According to PET-OMat-S (machine-learned potential), trigonal Zn2STe (P3m1, no. 156) (-1.2% biaxial strain in the (11-20) plane) has a cell volume per atom of 24 Å³ per atom.
According to DFT-r2SCAN, Al5SbAs4 (Immm) has a density of states N(E) averaged over approximately EF ± 0.2 eV of 0.307 states/eV per atom.
According to DFT-r2SCAN, LaTi2PdRh (Fmm2) has a density of states N(E) averaged over approximately EF ± 0.4 eV of 0.854 states/eV per atom, a highest Gamma-point phonon wavenumber of the calculated cell of 301.7 cm^-1 and an excess enthalpy over a mechanical mixture of I4/mmm LaTi2Rh2 and I4/mmm LaTi2Pd2 of -15.47 meV/atom.
At the vdW-DF3-opt2 level, trigonal In2NP (P3m1, no. 156) (+1.5% biaxial strain in the (0001) plane) shows a lowest ω_opt(Γ) (< 0 if imaginary) of 39.39 cm^-1.